Formula & Functional & Interface energy [J/m²] \\
\hline
TiB contact to Si(110) & DFT (r2SCAN) & 1.28 \\